Compound & Case & Functional & Remark & Segregation energy from the film's middle (negative if favorable) [eV per Si] \\
\hline
t-ZrO2 (101) slab in vacuum (P42/nmc, 6 cation layers) & indexed on a 3.6 × 3.6 × 5.2 Å cell, bare, doped with 1 Si for Zr per 45 Å² cell, dopants in the second cation layer & r2SCAN on r2SCAN+rVV10 geometries & the same calculation in r2SCAN+rVV10 missed its lab check & -0.175 \\
t-HfO2 (101) slab in vacuum (P42/nmc, 6 cation layers) & indexed on a 3.6 × 3.6 × 5.2 Å cell, bare, doped with 1 Si for Hf per 45 Å² cell, dopants in the second cation layer & one-shot HSE06 on r2SCAN+rVV10 orbitals and geometries & the same calculation in r2SCAN+rVV10 missed its lab check & -0.247 \\